aluminum fluoride (P4_2/m) was studied in DFT (r2SCAN), where its density equals 3.15 g/cm³, its energy above competing phases equals 233 meV/atom and its cohesive energy equals 5.19 eV/atom. In experiments on AlF3 (R-3c), the density is 3.07 g/cm³ (288 to 298 K) and the cohesive energy is 5.35 eV per atom (heats of formation).